DFT results

Within DFT (PBE), dolomite-type MgCdC2O6 (+1.8% [1-100]/[0001] shear strain) is found to have a strain energy per atom of 0.400 meV per atom and a shear stress of 0.665 GPa.
ZnCdGeSiO6 (No. 146) (uniaxially strained by +3% along [0001], zero transverse strain) was studied in PET-OMat-S (machine-learned potential), where its strain energy per atom equals 0.585 meV per atom and its tension-positive uniaxial stress equals -0.381 GPa.
Mn3IrAl3Sn (No. 187) (-1.6% (0001) biaxial strain) was studied in MACE-MPA-0 (machine-learned potential), where its strain energy per atom equals 4.969 meV per atom and its ⟨σ∥⟩ (tension positive) equals -3.576 GPa.
TaNbN2 (No. 25) (biaxially strained by +2% in the (010) plane, cell otherwise fixed) was studied in PET-OMat-S (machine-learned potential), where its strain energy per atom equals 22.24 meV per atom and its ⟨σ∥⟩ (tension positive) equals 15.26 GPa.
Within PET-MAD-S 1.6 (machine-learned potential), Al2S3 (R-3c) (+3% biaxial strain in the (0001) plane, other dimensions held) is found to have a strain energy per atom of 23.57 meV per atom and a ⟨σ∥⟩ (tension positive) of 6.794 GPa.
Within PET-OMAD-S (machine-learned potential), SnGe4SeTe4 (No. 8) (+2% (010) biaxial strain) is found to have a strain energy per atom of 4.645 meV per atom and a ⟨σ∥⟩ (tension positive) of 1.360 GPa.
MnFeCo6 (No. 123) (+2.4% (100) biaxial strain) was studied in MEAM (force field), where its strain energy per atom equals 8.031 meV per atom and its ⟨σ∥⟩ (tension positive) equals 4.467 GPa.
Co4GeSi3 (No. 146) (+3.38% [11-20]/[0001] shear strain) was studied in PET-OMat-S (machine-learned potential), where its strain energy per atom equals 3.951 meV per atom and its shear stress equals 3.315 GPa.
Within PBE+D3, InTe (P63/mmc) (-3.6% biaxial strain in the (0001) plane) is found to have a strain energy per atom of 19.58 meV per atom and a ⟨σ∥⟩ (tension positive) of -2.492 GPa.
Zr3VC4 (No. 221) (+2% (110) biaxial strain) was studied in PET-OMat-S (machine-learned potential), where its strain energy per atom equals 13.91 meV per atom and its ⟨σ∥⟩ (tension positive) equals 9.015 GPa.
Within optB88-vdW, Ge3Si3N8 (No. 174) (biaxially strained by +1.5% in the (0001) plane, cell otherwise fixed) is found to have a strain energy per atom of 8.013 meV per atom and a ⟨σ∥⟩ (tension positive) of 6.977 GPa.
anatase-type zirconia (uniaxial strain ε = +1.5% along [001]) was studied in DFT-LDA, where its strain energy per atom equals 1.282 meV per atom and its tension-positive uniaxial stress equals 1.978 GPa.
B2 MnRh (-1% (001) biaxial strain) was studied in MACE-MPA-0 (machine-learned potential), where its strain energy per atom equals 1.897 meV per atom and its ⟨σ∥⟩ (tension positive) equals -2.111 GPa.
La2ScAlO6 (C2/m) (-1.5% biaxial strain in the (100) plane) was studied in DFT (PBEsol), where its strain energy per atom equals 6.401 meV per atom and its ⟨σ∥⟩ (tension positive) equals -5.816 GPa.
Within LAK, Hg2SSe (P3m1) (-3.6% biaxial strain in the (0001) plane) is found to have a strain energy per atom of 19.13 meV per atom and a ⟨σ∥⟩ (tension positive) of -2.842 GPa.
Within PET-OMat-S (machine-learned potential), BaSrTi2O6 (BST50) (No. 123) (biaxially strained by +3.6% in the (110) plane, cell otherwise fixed) is found to have a strain energy per atom of 35.37 meV per atom and a ⟨σ∥⟩ (tension positive) of 11.28 GPa.